{"compound": "F on O's site in amorphous In-Ga-Zn oxide (In:Ga:Zn = 1:3:2)", "system": "at an O site originally bonded to Ga at 1.84 Å, Zn at 1.88 Å, In at 2.22 Å", "method": "r2SCAN", "remark": "a learned potential made the glass; not checked against measurements; one site in one model", "transition level ε(+/-) measured down from the CBM [eV]": -0.63}
{"compound": "F_O defect in melt-quenched amorphous InGaZnO4 (quench rate: 3 K/ps)", "system": "on O site, pre-defect bond distances to Zn/In/In = 1.99/2.03/2.05 Å", "method": "r2SCAN", "remark": "a learned potential made the glass; not checked against measurements; one site in one model; the ion has left its site, so it's more like an interstitial near a neutral vacancy", "transition level ε(+/-) measured down from the CBM [eV]": -0.86}
{"compound": "nitrogen incorporated in place of oxygen in an amorphous In-Zn-O network (In-to-Zn ratio of 1 to 1)", "system": "4-fold O site, pre-defect In–O distances 2.08/2.09/2.26/2.33 Å", "method": "DD-PBE0", "remark": "a learned potential made the glass; not checked against measurements, and a related check on crystals missed; a single hole may be bound too weakly; one site in one model; includes a lasting rearrangement of the glass", "transition level ε(0/-) measured down from the CBM [eV]": 0.96, "transition level ε(0/-) measured from the VBM [eV]": 1.65}
{"compound": "interstitial O in amorphous In-Ga-Zn-O with an In:Ga:Zn atomic ratio of 3:1:2", "system": "peroxide dumbbell when relaxed at charge 0, O–In 2.12/2.20 Å at one end, O–Zn 2.03 Å and O–In 2.19/2.27 Å at the other", "method": "DD-PBE0", "remark": "a learned potential made the glass; not checked against measurements, and a related check on crystals missed; a single hole may be bound too weakly; one site in one model", "transition level ε(0/-) measured down from the CBM [eV]": 0.99, "transition level ε(-/2-) measured down from the CBM [eV]": 1.17, "transition level ε(0/-) measured from the VBM [eV]": 2.02, "transition level ε(-/2-) measured from the VBM [eV]": 1.85}
{"compound": "F on O's site in amorphous In-Ga-Zn oxide (In:Ga:Zn = 2:1:1)", "system": "at an O site originally bonded to Zn at 1.98 Å, In at 2.07 Å, In at 2.15 Å, In at 2.28 Å", "method": "HISS", "remark": "a learned potential made the glass; not checked against measurements; one site in one model", "transition level ε(+/-) measured down from the CBM [eV]": -0.25}
{"compound": "N_O in amorphous In-Ga-Zn-O (In:Ga:Zn = 1:2:1)", "system": "on a threefold-coordinated O site with Ga neighbors at 1.88, 1.93 and 1.98 Å in the pristine host", "method": "HSE06 (relaxed in HSE06)", "remark": "a learned potential made the glass; not checked against measurements, and a related check on crystals missed; one site in one model; includes a lasting rearrangement of the glass", "transition level ε(0/-) measured down from the CBM [eV]": 1.26, "transition level ε(+/-) measured from the VBM [eV]": 1.78, "transition level ε(0/-) measured from the VBM [eV]": 1.48}
{"compound": "an O vacancy holding one H in amorphous In-Ga-Zn oxide (In:Ga:Zn = 10:1:1)", "system": "mean over 3 sites with 2 In + 1 Ga around the site", "method": "HSE06", "remark": "a learned potential made the glass; not checked against measurements; the RPA puts such levels lower in energy; leaves out sites that trap nothing; some of its traps are shallow in r2SCAN, and may ionise in a larger cell", "transition level ε(+/-) measured down from the CBM [eV]": -1.07, "trap depth below E_C of the (+1/-1) level, after any downhill migration hop in each charge state [eV]": -1.23}
{"compound": "N_O in amorphous In-Ga-Zn-O (In:Ga:Zn = 3:2:1)", "system": "on O site, pre-defect bond distances to Ga/In/In = 1.84/2.08/2.11 Å", "method": "HISS", "remark": "a learned potential made the glass; not checked against measurements, and a related check on crystals missed; a single hole may be bound too weakly; one site in one model", "transition level ε(+/0) measured down from the CBM [eV]": 1.08, "transition level ε(0/-) measured down from the CBM [eV]": 0.47, "transition level ε(+/0) measured from the VBM [eV]": 2.32, "transition level ε(0/-) measured from the VBM [eV]": 2.93}
{"compound": "F_O in amorphous In-Ga-Zn-O (In:Ga:Zn = 2:2:1)", "system": "at an O site with original bond lengths of 1.87 and 1.90 Å (Ga–O) and 2.33 Å (In–O)", "method": "HSE06 (relaxed in HSE06)", "remark": "a learned potential made the glass; not checked against measurements; one site in one model", "transition level ε(+/-) measured down from the CBM [eV]": -1.00}
{"compound": "oxygen vacancy in amorphous In–Zn–O (In:Zn = 1:5)", "system": "average over sites", "method": "HSE06", "remark": "a learned potential made the glass; not checked against measurements; the RPA puts such levels lower in energy; some of its traps are shallow in r2SCAN, and may ionise in a larger cell", "transition level ε(2+/0) measured down from the CBM [eV]": -0.40, "trap depth below E_C of the (+2/0) level, after any downhill migration hop in each charge state [eV]": -0.48, "+2/0 charge transition level below the conduction-band edge, without any site change between charge states [eV]": -0.18}
{"compound": "interstitial oxygen in amorphous indium zinc oxide (In:Zn = 5:1)", "system": "peroxide dumbbell when relaxed at charge 0, O–In 2.11/2.27 Å at one end, O–Zn 2.15 Å and O–In 2.23/2.23 Å at the other", "method": "HSE06 (relaxed in HSE06)", "remark": "a learned potential made the glass; not checked against measurements, and a related check on crystals missed; the RPA puts such levels lower in energy; one site in one model", "transition level ε(0/2-) measured down from the CBM [eV]": 0.33}
{"compound": "interstitial O2 molecule in a-InGaO with In:Ga = 1:2", "system": "at a site next to a void, relaxing in charge state 0 to triplet O2 with one O–In bond of 2.61 Å and the other O not bonded to any metal", "method": "r2SCAN", "remark": "a learned potential made the glass; not checked against measurements, and a related check on crystals missed; one site in one model", "transition level ε(0/2-) measured down from the CBM [eV]": 0.44, "transition level ε(0/-) measured down from the CBM [eV]": 0.56, "transition level ε(-/2-) measured down from the CBM [eV]": 0.33}